melt-quenched amorphous InGaZnO4 (quench rate 270 K/ps), O vacancy holding one H (charge 0; as H on metal; the missing O was bonded to 2 In and 1 Ga; nearest metals Ga at 1.9 Å, In at 2.3 Å, Zn at 2.7 Å, In at 2.7 Å and In at 3.6 Å) by LAK on r²SCAN geometries (remark: not checked against measurements; a learned potential made the glass; it may ionize in a larger cell; this form is never the stable one in HSE06) → rms width of the whole ESR spectrum from In, Ga and H hyperfine coupling 175.4 mT, rms EPR linewidth ΔB_rms (whole pattern, In, Ga and H hyperfine structure, top-contributing nucleus left out) 22.9 mT, spin PR (fraction of the ~170-atom supercell) 0.021
a-GaZnO (Ga:Zn = 2:1), O vacancy holding two H (charge +1; as H2; the missing O was bonded to 2 Ga and 2 Zn; nearest metals Ga at 2.2 Å, Ga at 2.3 Å, Zn at 2.3 Å, Zn at 2.4 Å and Zn at 3.4 Å) by r2SCAN meta-GGA (remark: not checked against measurements; a learned potential made the glass; this form is never the stable one in HSE06) → rms width of the whole ESR spectrum from In, Ga and H hyperfine coupling 51.5 mT, rms EPR linewidth ΔB_rms (whole pattern, In, Ga and H hyperfine structure, top-contributing nucleus left out) 6.0 mT, spin PR (fraction of the ~170-atom supercell) 0.056
a-In–Ga–Zn–O with cation ratio In:Ga:Zn = 3:1:2, O vacancy with one H 2.2 Å away (charge 0; as H on metal; the missing O was bonded to 2 In and 1 Ga; the metals nearest to the vacant site are Ga at 1.7 Å, In at 2.0 Å, In at 2.4 Å, Ga at 3.4 Å and Zn at 3.5 Å) by HSE06 on r²SCAN geometries (remark: not checked against measurements; a learned potential made the glass; this form is never the stable one in HSE06) → rms width of the whole ESR spectrum from In, Ga and H hyperfine coupling 100.4 mT, rms EPR linewidth ΔB_rms (whole pattern, In, Ga and H hyperfine structure, top-contributing nucleus left out) 41.5 mT, spin PR (fraction of the ~170-atom supercell) 0.034
a-In–Ga–Zn–O with cation ratio In:Ga:Zn = 1:3:6, O vacancy with one H 2.4 Å away (charge 0; as H on metal; the missing O was bonded to 1 Ga and 2 Zn; the metals nearest to the vacant site are Zn at 1.6 Å, Ga at 1.8 Å, Ga at 2.7 Å, Zn at 2.9 Å and Zn at 3.4 Å) by HSE06 on r²SCAN geometries (remark: not checked against measurements; a learned potential made the glass; this form is never the stable one in HSE06) → rms width of the whole ESR spectrum from In, Ga and H hyperfine coupling 45.0 mT, rms EPR linewidth ΔB_rms (whole pattern, In, Ga and H hyperfine structure, top-contributing nucleus left out) 9.2 mT, spin PR (fraction of the ~150-atom supercell) 0.052
a-In–Ga–Zn–O with cation ratio In:Ga:Zn = 1:4:1, O vacancy holding one H (charge 0; as H on metal; the missing O was bonded to 2 Ga and 1 Zn; nearest metals Ga at 1.8 Å, Ga at 1.9 Å, Zn at 2.1 Å, Zn at 3.5 Å and In at 3.7 Å) by LAK on r²SCAN geometries (remark: not checked against measurements; a learned potential made the glass; it may ionize in a larger cell; this form is never the stable one in HSE06) → rms width of the whole ESR spectrum from In, Ga and H hyperfine coupling 128.0 mT, rms EPR linewidth ΔB_rms (whole pattern, In, Ga and H hyperfine structure, top-contributing nucleus left out) 53.4 mT, spin PR (fraction of the ~170-atom supercell) 0.033
amorphous In-Ga-Zn oxide (In:Ga:Zn = 1:1:2), O vacancy with one H 3.1 Å away (charge 0; as H on metal; the missing O was bonded to 2 Ga and 1 Zn; the metals nearest to the vacant site are In at 1.9 Å, Zn at 2.2 Å, Ga at 2.7 Å, In at 3.0 Å and Ga at 3.1 Å) by LAK on r²SCAN geometries (remark: not checked against measurements; a learned potential made the glass; it may ionize in a larger cell; this form is never the stable one in HSE06) → rms width of the whole ESR spectrum from In, Ga and H hyperfine coupling 427.5 mT, rms EPR linewidth ΔB_rms (whole pattern, In, Ga and H hyperfine structure, top-contributing nucleus left out) 8.0 mT, spin PR (fraction of the ~160-atom supercell) 0.040